SiCl2CH3* → SiClCH3* + Cl* on the Si-terminated C54-TiSi2(111) surface
functional: RPBE//rev-vdW-DF2
remark: not checked against measurements
reaction energy for separately adsorbed reactants and products: 0.01 eV

NH3(a) + Cl(a) → NH2(a) + HCl(a) on CsCl-type RuSi(110) (Ru/Si-terminated)
functional: rev-vdW-DF2
remark: not checked against measurements
reaction energy for separately adsorbed reactants and products: 1.20 eV